{"formula": "GeV2O6", "sg": "P-1, no. 2", "xc": "r²SCAN+U", "log moment slope with log volume": 0.41, "hydrostatic bulk modulus [GPa]": 132}
{"formula": "ScMn2Pd9", "sg": "P4/mmm, no. 123", "xc": "r²SCAN", "log moment slope with log volume": 0.21, "hydrostatic bulk modulus [GPa]": 160}
{"formula": "Ni5PdS8", "sg": "F-43m, no. 216", "xc": "r²SCAN", "log moment slope with log volume": 11.7, "hydrostatic bulk modulus [GPa]": 108}
{"formula": "HfV2Se6", "sg": "C2/m", "xc": "r²SCAN+rVV10", "log moment slope with log volume": 0.40, "hydrostatic bulk modulus [GPa]": 30.9}